Computed values

HSE06 run on TiPdNiAu, (100) film, about 8 Å thick, with Cd for the outermost Au finished: density of states within about 0.2 eV of the Fermi energy = 0.410 states/eV per atom